DFT results

Calculations on the hcp Ru (10-11)[1-210] symmetrical tilt grain boundary containing O (interstitial, 7.6 solute atoms per nm²) with LAK + Landauer transport (remark: the same calculation in r2SCAN missed its lab check on pure metals' clean boundaries; may not be converged) yield a specific resistance added to the clean boundary's of 0.302 fΩ m², a specific resistance of 0.590 fΩ m², a mean electron reflection probability of 49.0 % and a Landauer conductance per area of 0.8297 ×10¹⁵ S/m².